Sn6S2SeTe3 in C2/m, (010) surface, 12.9 Å film | BEEF-vdW | ionization potential 4.7 eV
(101)-oriented BaBi₂Mg₂ surface in I4/mmm, slab thickness = 8.8 Å | DFT-HSE06 | ionization potential 4.5 eV